Computed values

crystal  space group  system  theory  remark  result
AlN(0001), with OH on three in four of the top Al atoms and H2O on the rest, after adsorbing 1.0 HF per nm²  -  1.00 nm² cell  r2SCAN+rVV10  a rebuilt layer, which a real surface needn't reach; the polar slab has an unscreened field; the starting surface has a lower form  mean Bader charge per added fluorine atom bonded to 1 Al -0.88 e; average F–Al distance for added F with 1 bonded Al neighbours 1.668 angstrom
polar Pca2₁ phase of Hf₀.₅Zr₀.₅O₂ with 3.12 cat.% Mg and compensating vacancies on 1.56% of O sites  -  (001) film, +1% biaxial strain, Zr₁₆Hf₁₅MgO₆₃ SQS cell, homogeneous polarization switching with polar and spacer layers interchanged  GGA-PBEsol  the same calculation in r2SCAN+rVV10 missed its lab check; real films switch at far lower fields  intrinsic coercive field for forward switching, from the steepest slope of the energy path 25.7 MV/cm; intrinsic coercive field for backward switching, from the steepest slope of the energy path 30.3 MV/cm
Ge  -  N_Ge-V_Ge, most favourable atomic arrangement for each defect charge  HSE  the spin is unsure  relaxation volume at charge -1, Fermi level at the top of the valence band -33.8 Å3; relaxation volume in charge state -1 with the Fermi level at the conduction band minimum -42.0 Å3; slope of defect formation energy vs. (001) biaxial tensile strain, charge state -1, Fermi level at VBM 199 meV/%; lowest slope of formation energy vs. tensile strain among defect orientations, uniaxial stress along [110], charge -1, Fermi level at the valence band maximum 29 meV/%; max. dE_f/dε over orientations (uniaxial stress ∥ [110], tensile ε > 0, q = -1, EF = E_VBM) 165 meV/%
As₂Se₃  C2/m, no. 12  Coᵢ  HSE  -  shortest Co–Se separation, defect charge +2 2.48 angstrom; shortest Co–As separation, defect charge +1 2.39 angstrom; shortest Co–Se separation, defect charge 0 2.42 angstrom; shortest Co–As separation, defect charge -1 2.38 angstrom